## Ca₄K₄As₃P (I4mm)
HSE06 hybrid DFT results
energy of mixing from KCaAs and KCaP in the P4/nmm structure: 0.737 meV/atom

## Ca₂K₂AsP (P4mm)
r2SCAN meta-GGA results
energy of mixing from KCaAs and KCaP in the P4/nmm structure: 1.485 meV/atom